Simulation summary

Crystal	Case	Theory	Remark	Partial charge of the attacked niobium from Bader analysis [e]	net atomic charge of the leaving O from Bader analysis [e]	Bader charge of the molecule's attacking hydrogen [e]	Bader charge on the transferred H atom [e]
non-crystalline Nb2O5	reaction Nb-O + H2 → Nb-H + H-O of one molecule with one Nb-O bond, at one 1.88 Å bond picked for a low transition state and for a low product, with the attacked Nb bonded to 5 O, and the leaving O to 2 Nb at an angle of 99° to the bond, with the molecule beside it, before it reacts	r²SCAN+rVV10	a learned potential made the glass	2.71	-1.07	0.03	-0.01